Calculated properties

r2SCAN gives Mg4NiSTe4 (I-4) a magnetic moment per atom of 0.2 Bohr magnetons per atom.
r2SCAN predicts that VCu$_{3}$ (P6$_{3}$/mmc) has a magnetic moment per atom of 0.0 Bohr magnetons per atom.
LDA gives CrC2 (P6/mmm) (on the lattice of CrB2) a magnetic moment per atom of 0.5 Bohr magnetons per atom.
r2SCAN predicts that GdCdAsO (P4/nmm) has a magnetic moment per atom of 1.7 Bohr magnetons per atom.
PBEsol gives CuAlF$_{6}$ (P3) a magnetic moment per atom of 0.1 Bohr magnetons per atom.
HISS predicts that CoPt$_{3}$Ni$_{3}$ (Imm2) (cell parameters taken from CoAu$_{3}$Ni$_{3}$) has a magnetic moment per atom of 0.9 Bohr magnetons per atom.
r2SCAN predicts that Mo5Co (Cmmm) has a magnetic moment per atom of 0.4 Bohr magnetons per atom.
SCAN predicts that V$_{3}$Se$_{2}$Te$_{4}$ (P3m1) (cell parameters taken from Mo$_{3}$Se$_{2}$Te$_{4}$) has a magnetic moment per atom of 0.3 Bohr magnetons per atom.